{"compound": "tetragonal ThUTe", "space_group": "P4mm", "method": "r2SCAN+rVV10", "volume [Å³/atom]": 26.7}